According to HSE, rhombohedral CaVO2 (R-3m) has a volume of 11.6 Å³/atom.
At the HSE level, monoclinic IrSbSe4 (C2/m) shows a calculated band gap of 0.98 eV.
According to r2SCAN with the RPA's correction, a neutral N vacancy defect in rhombohedral LuZrN2 (R-3m) has an energy of a vacancy of N with the RPA's correction of 4.11 eV.
At the r²SCAN level, tetragonal Nb2W3Mo2 (I4/mmm) shows a spin polarisation of the current, negative for the minority spin of 0.00 %, a lowest plasma frequency of any direction of 6.04 eV, a highest plasma frequency of any direction of 7.16 eV, a resistivity times mean free path of 9.2 10⁻¹⁶ Ω m², a resistivity times mean free path, along the best axis of 8.4 10⁻¹⁶ Ω m² and a resistivity times mean free path, along the worst axis of 11.2 10⁻¹⁶ Ω m².
At the HSE level, alpha-strontium phosphate shows a calculated least direct gap of 7.61 eV.
According to the study of a defect in HSE06 (with r2SCAN+rVV10's lattice and size correction), S on P's site in Ba3SbP (P21/c) has a defect's deepest level by HSE06, from the nearer band edge of 0.14 eV and a S's donor level below the conduction-band bottom, by HSE06 of 0.14 eV.
According to r2SCAN+rVV10, monoclinic Dy2PtSn (P21/m) (remark: 4f moments left out) has a magnetic moment of 0.00 μB/atom.
According to r2SCAN+rVV10, a (010)-oriented orthorhombic Ca5Sb2Te2 surface (Cmce) has a surface energy of 0.70 J/m2.
According to an estimate of Ce³⁺'s light (r2SCAN+U ΔSCF and a learned potential's force constants, scaled to measurement), rhombohedral Sr2Hf7O16 (R-3) has an estimated energy of Ce³⁺'s 5d-4f emission of 3.10 eV.
At the r2SCAN+rVV10 level, a (100)-oriented monoclinic LaGeS3 surface (P21/c) shows a semilocal ionisation energy of 5.79 eV and a semilocal electron affinity of 3.54 eV.
At the r²SCAN level, Zn2AuAlS4 (I-42m) shows an electronic permittivity by r2SCAN of 6.08.
According to r2SCAN+rVV10, rhombohedral La2N (R-3m) has a magnetic moment of 0.25 μB/atom.
According to G₀W₀@r2SCAN, before the exciton, cubic cesium hexachlorogermanate (Cs2GeCl6) (Fm-3m) has a calculated band gap by G0W0, before the exciton of 5.02 eV.
According to r²SCAN, NaInSb (C2/m) has a density of 4.50 g/cm³, an energy above competing phases of 1 meV/atom and a cohesive energy of 2.42 eV/atom.
At the DD-RSH-CAM with spin-orbit coupling level, trigonal ordered CdSe0.5S0.5 (P3m1) shows a calculated band gap of 2.13 eV.
According to HSE, tetragonal Ca3TiO5 (I4/mcm) has a calculated least direct gap of 4.45 eV.